With rev-vdW-DF2, we obtain for Ru-for-Si substitution at one site 5.1 Å below the Si-terminated C49-TiSi2(021) surface (axis setting a < c < b) (remark: the real surface would probably be partly covered by its own adatoms) a height of Ru above the clean surface's top atoms of -5.28 Å, a displacement of Ru from the lattice site of 0.43 Å, a distance from Ru to the nearest Si of 2.49 Å, a distance from Ru to the nearest Ti of 2.54 Å, a Bader charge of Ru of -0.90 e and a largest displacement of a host atom of 0.22 Å.